TiTe2 (P63mc), neutral Te vacancy (site 2 of 2), 24-atom cell by optPBE-vdW -> DOS within ~0.4 eV of E_F 0.730 states/eV per atom
TaSc6O12 (R-3, #148) by DFT-r2SCAN -> DOS within ~0.4 eV of E_F 0.584 states/eV per atom